formula	symmetry	system	theory	remark	result
C8H10K4O13	C2	holes	HSE06+SOC	The holes are so heavy that they may hop rather than move in bands, which the calculation assumes	Seebeck coefficient at 900 K and a carrier concentration of 1e+18 cm⁻³ 783 uV/K; Seebeck coefficient at 900 K and a carrier concentration of 1e+19 cm⁻³ 584 uV/K; Seebeck coefficient at 900 K and a carrier concentration of 1e+20 cm⁻³ 386 uV/K; Seebeck coefficient at 900 K and a carrier concentration of 1e+21 cm⁻³ 186 uV/K
Ba2ZnBiP	P2_1/m	n-type carriers	r2SCAN+SOC	The undoped crystal's own electrons and holes change the coefficient by 10 μV/K or more up to 10¹⁹ per cm³ at 600 K and up to 10²⁰ at 900 K, and the second set's often at heavier doping and lower temperature too. Those values, of which some even have their sign reversed, hang on the gap, and on giving electrons and holes the same relaxation time. r2SCAN usually makes a gap too narrow. HSE06 gives these bands a gap of 0.64 eV	Seebeck coefficient at 900 K and a carrier concentration of 1e+18 cm⁻³ 95 uV/K; Seebeck coefficient at 900 K and a carrier concentration of 1e+19 cm⁻³ -91 uV/K; Seebeck coefficient at 900 K and a carrier concentration of 1e+20 cm⁻³ -304 uV/K; Seebeck coefficient at 900 K and a carrier concentration of 1e+21 cm⁻³ -132 uV/K
SrZn(CN2)2	Cmcm	hole transport	r2SCAN+SOC	-	Seebeck coefficient at 900 K and a carrier concentration of 1e+18 cm⁻³ 746 uV/K; Seebeck coefficient at 900 K and a carrier concentration of 1e+19 cm⁻³ 548 uV/K; Seebeck coefficient at 900 K and a carrier concentration of 1e+20 cm⁻³ 351 uV/K; Seebeck coefficient at 900 K and a carrier concentration of 1e+21 cm⁻³ 165 uV/K
BaAg2S2	P-3m1	electrons	r2SCAN+SOC	-	Seebeck coefficient at 900 K and a carrier concentration of 1e+18 cm⁻³ -446 uV/K; Seebeck coefficient at 900 K and a carrier concentration of 1e+19 cm⁻³ -254 uV/K; Seebeck coefficient at 900 K and a carrier concentration of 1e+20 cm⁻³ -100 uV/K
α-HoSF	-	hole transport	HSE	-	Seebeck coefficient at 900 K and a carrier concentration of 1e+18 cm⁻³ 704 uV/K; Seebeck coefficient at 900 K and a carrier concentration of 1e+19 cm⁻³ 506 uV/K; Seebeck coefficient at 900 K and a carrier concentration of 1e+20 cm⁻³ 310 uV/K; Seebeck coefficient at 900 K and a carrier concentration of 1e+21 cm⁻³ 135 uV/K
maldonite (Au2Bi)	-	hole transport	r2SCAN+SOC	The undoped crystal's own electrons and holes change the coefficient by 10 μV/K or more up to 10²¹ per cm³ at 300 K, up to 10²¹ at 600 K and up to 10²¹ at 900 K, and the second set's often at heavier doping and lower temperature too. Those values, of which some even have their sign reversed, hang on the overlap, and on giving electrons and holes the same relaxation time. r2SCAN can close a real gap	Seebeck coefficient at 900 K and a carrier concentration of 1e+18 cm⁻³ -4 uV/K; Seebeck coefficient at 900 K and a carrier concentration of 1e+19 cm⁻³ -4 uV/K; Seebeck coefficient at 900 K and a carrier concentration of 1e+20 cm⁻³ -3 uV/K; Seebeck coefficient at 900 K and a carrier concentration of 1e+21 cm⁻³ -2 uV/K
hexagonal Ga2S3	-	n-type carriers	r2SCAN+SOC	-	Seebeck coefficient at 900 K and a carrier concentration of 1e+18 cm⁻³ -514 uV/K; Seebeck coefficient at 900 K and a carrier concentration of 1e+19 cm⁻³ -322 uV/K; Seebeck coefficient at 900 K and a carrier concentration of 1e+20 cm⁻³ -170 uV/K; Seebeck coefficient at 900 K and a carrier concentration of 1e+21 cm⁻³ -98 uV/K
Ru3Al2Si3	P-1	electrons	HSE06+SOC	-	Seebeck coefficient at 900 K and a carrier concentration of 1e+18 cm⁻³ 294 uV/K; Seebeck coefficient at 900 K and a carrier concentration of 1e+19 cm⁻³ -108 uV/K; Seebeck coefficient at 900 K and a carrier concentration of 1e+20 cm⁻³ -353 uV/K; Seebeck coefficient at 900 K and a carrier concentration of 1e+21 cm⁻³ -178 uV/K
double perovskite Ba2CaTeO6	-	hole transport	r2SCAN+SOC	-	Seebeck coefficient at 900 K and a carrier concentration of 1e+18 cm⁻³ 857 uV/K; Seebeck coefficient at 900 K and a carrier concentration of 1e+19 cm⁻³ 658 uV/K; Seebeck coefficient at 900 K and a carrier concentration of 1e+20 cm⁻³ 460 uV/K; Seebeck coefficient at 900 K and a carrier concentration of 1e+21 cm⁻³ 261 uV/K
SrBi2Ta2O9	Cmc21	holes	r2SCAN+SOC	-	Seebeck coefficient at 900 K and a carrier concentration of 1e+18 cm⁻³ 850 uV/K; Seebeck coefficient at 900 K and a carrier concentration of 1e+19 cm⁻³ 652 uV/K; Seebeck coefficient at 900 K and a carrier concentration of 1e+20 cm⁻³ 453 uV/K; Seebeck coefficient at 900 K and a carrier concentration of 1e+21 cm⁻³ 253 uV/K
ZrS2	P6_3mc	n-type carriers	HSE06+SOC	-	Seebeck coefficient at 900 K and a carrier concentration of 1e+18 cm⁻³ -777 uV/K; Seebeck coefficient at 900 K and a carrier concentration of 1e+19 cm⁻³ -579 uV/K; Seebeck coefficient at 900 K and a carrier concentration of 1e+20 cm⁻³ -381 uV/K; Seebeck coefficient at 900 K and a carrier concentration of 1e+21 cm⁻³ -186 uV/K
AsSeS	P21	holes	HSE06+SOC	-	Seebeck coefficient at 900 K and a carrier concentration of 1e+18 cm⁻³ 703 uV/K; Seebeck coefficient at 900 K and a carrier concentration of 1e+19 cm⁻³ 505 uV/K; Seebeck coefficient at 900 K and a carrier concentration of 1e+20 cm⁻³ 310 uV/K; Seebeck coefficient at 900 K and a carrier concentration of 1e+21 cm⁻³ 129 uV/K
BaBiBS4	C2/m	n-type carriers	r2SCAN+SOC	-	Seebeck coefficient at 900 K and a carrier concentration of 1e+18 cm⁻³ -740 uV/K; Seebeck coefficient at 900 K and a carrier concentration of 1e+19 cm⁻³ -542 uV/K; Seebeck coefficient at 900 K and a carrier concentration of 1e+20 cm⁻³ -343 uV/K; Seebeck coefficient at 900 K and a carrier concentration of 1e+21 cm⁻³ -144 uV/K
Mg2InPN4	Pmn2_1	hole transport	r2SCAN+SOC	-	Seebeck coefficient at 900 K and a carrier concentration of 1e+18 cm⁻³ 779 uV/K; Seebeck coefficient at 900 K and a carrier concentration of 1e+19 cm⁻³ 581 uV/K; Seebeck coefficient at 900 K and a carrier concentration of 1e+20 cm⁻³ 383 uV/K; Seebeck coefficient at 900 K and a carrier concentration of 1e+21 cm⁻³ 189 uV/K
gamma-ZnCl2	-	n-type carriers	r2SCAN+SOC	-	Seebeck coefficient at 900 K and a carrier concentration of 1e+18 cm⁻³ -518 uV/K; Seebeck coefficient at 900 K and a carrier concentration of 1e+19 cm⁻³ -321 uV/K; Seebeck coefficient at 900 K and a carrier concentration of 1e+20 cm⁻³ -144 uV/K
Cs4KLiGa2F12	R-3m	hole transport	r2SCAN+SOC	The holes are so heavy that they may hop rather than move in bands, which the calculation assumes	Seebeck coefficient at 900 K and a carrier concentration of 1e+18 cm⁻³ 905 uV/K; Seebeck coefficient at 900 K and a carrier concentration of 1e+19 cm⁻³ 707 uV/K; Seebeck coefficient at 900 K and a carrier concentration of 1e+20 cm⁻³ 508 uV/K; Seebeck coefficient at 900 K and a carrier concentration of 1e+21 cm⁻³ 310 uV/K